At the harmonic transition-state theory on r2SCAN+rVV10//rev-vdW-DF2 level, H loss from SiH3N(C(CH3)(NCH3))(CH3)* to give SiH2N(C(CH3)(NCH3))(CH3)* + H* on the Ru/Si-terminated (110) facet of RuSi (CsCl prototype) (remark: the same calculation in rev-vdW-DF2 missed its lab check on barriers; it probably has a faster way to split; no saddle was found on the path) shows a log10 k_fwd (s⁻¹) at 200 °C of 10.0, a log10 k_fwd (s⁻¹) at 300 °C of 10.6, a log10 k_fwd (s⁻¹) at 400 °C of 11.0, a base-10 logarithm of the per-site reverse rate constant in s⁻¹ at 300 °C and unit coverages of 8.6 and a log10 of the fraction of gas-phase collisions with the surface that lead to reaction at 300 °C of 0.0.

According to harmonic transition-state theory on rev-vdW-DF2, EtCp–SiCl2 bond scission in adsorbed cyclo[C(CH2CH3)(SiCl2)CHCHCHCH] on Ni/Si-terminated NiSi(111) (both fragments adsorbed) (remark: this method missed its lab check on barriers; a lower path, on which other bonds change too, may exist; a much lower path may exist) has a log10 k_fwd (s⁻¹) at 200 °C of -3.7, a log10 k_fwd (s⁻¹) at 300 °C of -0.6, a log10 k_fwd (s⁻¹) at 400 °C of 1.5 and a base-10 logarithm of the per-site reverse rate constant in s⁻¹ at 300 °C and unit coverages of -6.2.

At the harmonic transition-state theory on r2SCAN+rVV10//rev-vdW-DF2 level, the elementary step Al(CH3)3* + TaCl5* → Al(CH3)3Cl* + TaCl4* on Al-terminated Al3Ta(110) (remark: the same calculation in rev-vdW-DF2 missed its lab check on barriers; further bonds break past the saddle) shows a 200 °C forward rate constant per site at unit coverages, log10(k/s⁻¹) of 5.0, a 300 °C forward rate constant per site at unit coverages, log10(k/s⁻¹) of 6.1 and a 400 °C forward rate constant per site at unit coverages, log10(k/s⁻¹) of 7.0.

At the harmonic transition-state theory on RPBE//rev-vdW-DF2 level, the dissociation of adsorbed CCCCC to adsorbed CCCC and C on the Si termination of IrSi(011) (cell with b < a < c) shows a log10 k_fwd (s⁻¹) at 200 °C of 0.0, a log10 k_fwd (s⁻¹) at 300 °C of 2.4, a log10 k_fwd (s⁻¹) at 400 °C of 4.0 and a base-10 logarithm of the per-site reverse rate constant in s⁻¹ at 300 °C and unit coverages of 8.4.

According to harmonic transition-state theory on optB88-vdW//rev-vdW-DF2, the reaction C6H6* → cyclo[CCHCHCHCHCH]* + H* on W(110) (remark: the same calculation in rev-vdW-DF2 missed its lab check on barriers) has a log10 k_fwd (s⁻¹) at 200 °C of 5.5, a log10 k_fwd (s⁻¹) at 300 °C of 6.9, a log10 k_fwd (s⁻¹) at 400 °C of 7.9, a base-10 logarithm of the per-site reverse rate constant in s⁻¹ at 300 °C and unit coverages of 5.7 and a log10 of the fraction of gas-phase collisions with the surface that lead to reaction at 300 °C of 0.0.

At the harmonic transition-state theory on rev-vdW-DF2 level, the O-transfer step from adsorbed OBO to the Ir(211) surface, OBO* → BO* + O* (remark: this method missed its lab check on barriers; the barrier may be too low, as DFT didn't follow the whole path) shows a log10 k_fwd (s⁻¹) at 200 °C of 1.1, a log10 k_fwd (s⁻¹) at 300 °C of 3.1, a log10 k_fwd (s⁻¹) at 400 °C of 4.4 and a base-10 logarithm of the per-site reverse rate constant in s⁻¹ at 300 °C and unit coverages of 5.3.

According to harmonic transition-state theory on optB88-vdW//rev-vdW-DF2, the elementary step CH3CH* + O* → CH2CH* + OH* on Pt(111) (remark: the same calculation in rev-vdW-DF2 missed its lab check on barriers) has a 200 °C forward rate constant per site at unit coverages, log10(k/s⁻¹) of 2.3, a 300 °C forward rate constant per site at unit coverages, log10(k/s⁻¹) of 4.2, a 400 °C forward rate constant per site at unit coverages, log10(k/s⁻¹) of 5.5 and a base-10 logarithm of the per-site reverse rate constant in s⁻¹ at 300 °C and unit coverages of 3.1.

According to harmonic transition-state theory on optB88-vdW//rev-vdW-DF2, the elementary step CNH2* + * → NH2* + C* on Mo(111) (remark: the same calculation in rev-vdW-DF2 missed its lab check on barriers) has a log10 k_fwd (s⁻¹) at 200 °C of 5.1, a log10 k_fwd (s⁻¹) at 300 °C of 6.6 and a log10 k_fwd (s⁻¹) at 400 °C of 7.7.